DFT results

LDA predicts that cubic Hg4SeS3 (P-43m, No. 215) has an enthalpy of mixing ΔH_mix from the F-43m end members HgSe and HgS of 3.863 meV per atom.